tetragonal SrAg₂Sb₂ (I4/mmm) was studied in r²SCAN+rVV10, where its EFG V_zz (Sb) equals 27.5 ×10²¹ V/m², its (V_xx − V_yy)/V_zz at the Sb site equals 0.00, its abs(C_Q) for Sb equals 361 MHz and its highest Sb NQR frequency equals 108 MHz. Within DFT (r2SCAN), CaRh2Si (P63/mmc) is found to have an average Bader charge of Ca of 1.36 e, an average Bader charge of Rh of -1.00 e and an average Bader charge of Si of 0.65 e. monoclinic CoZnSb₆ (C2/m) was studied in r²SCAN+rVV10, where its ρ × λ (worst axis) equals 49.6 ×10⁻¹⁶ Ω m². Within DFT (r2SCAN), tetragonal CaLaAg₂ (P4/mmm) is found to have a Ca 3d contribution to N(E_F) in states per eV per Ca atom of 0.42, a La 5d contribution to N(E_F) in states per eV per La atom of 1.21, a La 4f contribution to N(E_F) in states per eV per La atom of 0.13 and an Ag 4d contribution to N(E_F) in states per eV per Ag atom of 0.056.